First-principles data

bare TiN(100), surface Ti atom (bonded to H and 5 N; 0.1 Å above the adsorbate-free surface's top heavy atom) beside reacted HI (split into I (on Ti) and H (on Ti)), coverage 0.86 per nm² by RPBE ΔSCF on r2SCAN+rVV10 geometries (remark: its lab check passed, but had no case like this; its calibration, in a metal, may not carry over; other products may be lower) -> Ti 2p3/2 core-level binding energy relative to E$_{F}$ (calibrated against one experimental peak) 454.94 eV
hydroxylated anatase TiO$_{2}$(001) slab with 4.7 terminally bound OH per nm² of surface, surface Ti atom (bonded to 5 O, and to N of the adsorbate; 1.6 Å below the adsorbate-free surface's top heavy atom) beside intact adsorbed BuNH2, surface coverage 0.78 nm⁻² by HSE06 ΔSCF on r2SCAN+rVV10 geometries (remark: the real surface's full reconstruction is left out; its calibration, in a metal, may not carry over; at best metastable, as a reacted form is lower; less sure for a transition metal in a compound) -> Ti 2p3/2 binding energy (referenced to the vacuum level of the adsorbate-free surface, calibrated to one measured line) 463.62 eV
monoclinic HfO$_{2}$(001) slab confined between the (001) faces of two Ti$_{3}$AlC electrodes, Ti atom (bonded to 1 H at 2.03 Å, 2 C at 2.10 to 2.11 Å and 2 Al at 2.80 to 2.96 Å; bonded to the added H; 4.1 Å into the electrode from the electrode's other outer plane) at interstitial H (4.1 Å into the electrode from the electrode's outer plane) in a stack by r2SCAN ΔSCF (remark: atoms' shifts narrowly missed their lab check; one small model of the interface; the stack's own moments are left out) -> Fermi-level-referenced Ti 2p3/2 binding energy (calibrated with one measured line) 454.21 eV, Ti 2p binding energy shift with respect to the average peak position within the electrode without the defect 0.04 eV
amorphous HfO2 between TiN(001) electrodes, Ti atom (bonded to 5 N at 2.01 to 2.16 Å; 2.2 Å from the defect's centre; in the electrode's outer plane) at an O vacancy (2.2 Å into the amorphous HfO2 from the electrode's outer plane) in a stack by PBEsol ΔSCF on r2SCAN geometries (remark: atoms' shifts narrowly missed their lab check; one small model of the interface; the stack has a lower, rebuilt form; includes a wider rearrangement of the stack; atoms move off their sites) -> Fermi-level-referenced Ti 2p3/2 binding energy (calibrated with one measured line) 455.44 eV, Ti 2p binding energy shift with respect to the average peak position within the electrode without the defect -0.17 eV, initial-state component of the Ti 2p binding-energy shift, referenced to the average peak position inside the electrode in the defect-free structure -0.18 eV, Ti 2p BE shift due to core-hole screening, relative to the mean line inside the electrode with the defect absent 0.01 eV
clean Rh(111) surface, Ti atom (bonded to 4 I, and to 4 Rh of the surface) of intact adsorbed TiI4, surface coverage 1.01 nm⁻² by RPBE ΔSCF on r2SCAN+rVV10 geometries (remark: its lab check passed, but had no case like this; partly dissociated, with a bond stretched by over 18%; its calibration, in a metal, may not carry over; at best metastable, as a reacted form is lower; less sure for a transition metal in a compound) -> Ti 2p3/2 core-level binding energy relative to E$_{F}$ (calibrated against one experimental peak) 454.43 eV